DFT results

GaN, vacancy–Li complex (Va<sub>N</sub>–Li<sub>Ga</sub>), total spin moment of 0 μB in the +1 charge state and 1 μB in the 0 charge state; DFT (r2SCAN) (remark: one charge is never the lowest (negative U); such barriers missed their lab check, and real ones can be far lower); classical capture barrier from the configuration-coordinate curves (electron capture at charge +1) 0.10 eV; Marcus capture barrier (electron capture at charge +1) 0.14 eV; classical capture barrier from the configuration-coordinate curves (hole capture at charge 0) 0.00 eV; Marcus capture barrier (hole capture at charge 0) 0.00 eV
oxygen vacancy with 2 incorporated hydrogen atoms near the interface of amorphous SiO<sub>2</sub> on amorphous InGaZnO<sub>4</sub>, in the amorphous SiO<sub>2</sub>, 1.6 Å away from interface 1; HISS (remark: one site in one model; one charge is only metastable; includes a wider rearrangement of the stack; its depth differs with its charge; the same calculation in HSE06 missed its lab check); transition level above valence band of amorphous InGaZnO4 (+2/+1) 7.93 eV; transition level above valence band of amorphous InGaZnO4 (+2/0) 4.13 eV
reduced-density amorphous InGaZnO<sub>4</sub> (ρ = 5.24 g cm⁻³), Ga atom (bonded to 4 O at 1.81 to 1.86 Å), non-defective cell, melt-quench realization 4; r²SCAN with semicore states (remark: such values missed their lab check; a learned potential made the glass); quadrupole coupling C_Q of ⁷¹Ga 17.4 MHz
Cu [Fm-3m], Ru-C pair (Ru on Cu's site and interstitial C), 108-site supercell, 4.08 Å apart, sharing 1 host neighbour, C beside 6 Cu; PBEsol on rescaled r²SCAN geometries (remark: not checked against measurements; may not be converged with the k-mesh); binding energy (positive if they attract) 0.017 eV
reaction Cu(acac)2* → Cu(acac)* + acac* on Al-terminated θ-CuAl2(001) precovered with 10.9 O per nm², 1.83 nm² cell, acac: acetylacetonate; harmonic transition-state theory on r²SCAN+rVV10//rev-vdW-DF2 (remark: the same calculation in rev-vdW-DF2 missed its lab check on clean surfaces' barriers; the layer has a lower arrangement that the search missed; the surface itself rearranges; counts from the reactant's rearranged layer; the top may be too high, as its layer is in a higher form than the reactant's; only an estimate, as no saddle converged; further bonds break past the saddle); log10 of the reaction probability per collision from the gas (300 °C, if the layer doesn't block it) 0.0
MnP-type MoAs, relaxed using the r2SCAN functional, b the shortest axis and c the longest; LAK + Boltzmann transport with a constant mean free path (remark: the same calculation in r2SCAN missed its lab check); apparent carrier density from the size of the mean Hall coefficient at 295 K 1.65 ×10²² cm⁻³; Hall mobility at 295 K per nm of mean free path 1.91 cm²/(V s)
N on O's site in a stack of amorphous Al2O3 between Pt(111) electrodes, 1.1 Å from the electrode's outer plane at interface 1, at a site bonded to 2 Al + 1 Pt, 9.9×10¹³ per cm²; hybrid DFT (HSE06) (remark: one site in one model; the defect moves or rebonds away from this site; includes a wider rearrangement of the stack; another form of the defect shifts it differently; run without spin; only its sign was checked against measurements); shift of the electron barrier (positive if the effective work function rises) -0.01 eV
α-cristobalite SiO<sub>2</sub>(101) terminated by 4.9 non-geminal single silanol groups per nm², reaction O-SiH3* + H2O → O-SiH2(OH)* + H2 (co-reactant's ligand exchange; following O-H* + SiH3(NiPr2) → O-SiH3* + HNiPr2; the grafted Si is bonded to one O of the surface), slab model with a 1.63 nm² lateral cell; transition-state theory on rev-vdW-DF2//r²SCAN+rVV10 (remark: r2SCAN+rVV10 missed its lab check on barriers); log10 of the rate of crossing the barrier in s⁻¹ (from the gas at 1 Torr, per free site, 100 °C) -7.1; log10 of the rate of crossing the barrier in s⁻¹ (from the gas at 1 Torr, per free site, 200 °C) -5.7; log10 of the rate of crossing the barrier in s⁻¹ (from the gas at 1 Torr, per free site, 300 °C) -4.8; log10 of the rate of crossing the barrier in s⁻¹ (from the gas at 1 Torr, per free site, 400 °C) -4.1; log10 of the rate constant of crossing the barrier in s⁻¹ (from the adsorbed state, 100 °C) -4.1; log10 of the rate constant of crossing the barrier in s⁻¹ (from the adsorbed state, 200 °C) -1.1